With DD-PBE0 on HSE06 geometries, we obtain for the Ta_{Si} defect in diamond cubic elemental silicon (charge 0, spin 1/2, about D2d symmetry, nucleus: Ta with 4 Si at 2.51 Å, part of the defect and with the most spin) a Voronoi spin population of the atom of 0.645 electrons.

Calculations on a surface O atom (bonded to H and Si, and to Hf of the adsorbate; level with the adsorbate-free surface's top heavy atom) beside the adsorbed product of the step O-H* + Hf(OiPr)4 → O-Hf(OiPr)3* + iPrOH on α-cristobalite SiO2(101) with 4.9 single silanols per nm² (coverage 0.61 per nm²) with r²SCAN ΔSCF on r²SCAN+rVV10 geometries (remark: its lab check passed, but had no case like this; the product may have lower forms) yield an EB(O 1s) (adsorbate-free surface E_vac = 0, calibrated to one experimental line) of 539.29 eV, an EB(O 1s) − EB(substrate O 1s) of 1.32 eV, an O 1s CLS in the initial-state approximation, relative to the substrate peak of 1.14 eV and a final-state (screening) contribution to the O 1s binding energy shift from the substrate line of 0.18 eV.

Calculations on the S_{O} defect in sapphire (aluminum(III) oxide) (charge 0, atom: O with 4 Al at 1.80 to 2.04 Å, 3.8 Å from the defect) with DFT (r2SCAN) yield a ground-state Bader charge of O of -1.68 e and a Δq_Bader(O) relative to the pristine bulk of -0.01 e.

With ωB97X-D3(BJ), we obtain for an intermediate in the gas-phase ligand metathesis Nb(CH3)3Cl2 + AlH3 → NbH(CH3)3Cl + AlH2Cl (spin singlet, original and newly formed bonds coexisting) an Al-Cl bond distance (bond that forms during the reaction) of 2.22 Å and a MBO of the Al–Cl bond that forms in the reaction of 0.70.